ωB97X-D3(BJ) predicts that the gas-phase adduct of Nb(OH)3F2 with H2O preceding protonolysis to Nb(OH)4F and HF (in the singlet electronic state) has a scissile Nb–F bond distance of 1.93 Å, a Mayer bond order of the Nb–F bond broken in the reaction of 0.79, a scissile H–O bond distance of 0.97 Å, a Mayer bond order of the H–O bond broken in the reaction of 0.95, a Nb-O bond distance (bond that forms during the reaction) of 2.38 Å and a niobium-oxygen bond order from Mayer analysis for the bond that the reaction forms of 0.34.